| Crystal | Space group | System | Method | Remark | Result |
|---|---|---|---|---|---|
| hexagonal Co2Al5 | #194 | - | PBEsol | - | DOS near EF (about ±0.4 eV) 0.274 states/eV per atom |
| rhombohedral PbFe2TiO6 | #146 | -0.5% biaxial strain in the (0001) plane | PBE+U | - | total magnetic moment per atom 0.00 μB per atom |
| K2N2O3S3 | Pm | - | PBEsol | doubtful | electron band mass 1.12 m_e |
| ThOs2B2 | Fddd | +1% biaxial strain in the (010) plane | SevenNet-l3i5 (machine-learned potential) | - | lowest q = 0 optical phonon frequency ν_opt (minus sign if imaginary) 49.38 cm⁻¹ |